Computed values

TaIr7 (P4/mmm, No. 123), ISPIN = 1; r²SCAN; formation energy -0.31 eV/atom
ScAu2Al (P63/mmc, No. 194), (0001) facet, slab: large; learned potential, on a structure that it relaxed and DFT didn't; adsorption energy of H by a learned potential, on a structure that it relaxed and DFT didn't -0.63 eV; adsorption energy of S by a learned potential, on a structure that it relaxed and DFT didn't -3.55 eV; adsorption energy of H less that of S by a learned potential, on a structure that it relaxed and DFT didn't 2.92 eV
Zr3Ta2Ga3C (Cmcm, No. 63), (001) facet; r²SCAN; work function 3.22 eV
magnesium aluminium oxide spinel (Fd-3m, No. 227), Mg_Al center; the study of a defect (r²SCAN, against HSE06's band edges, with one trapped carrier's self-interaction removed); defect's formation energy in mid-gap, under the growth that favours it -0.20 eV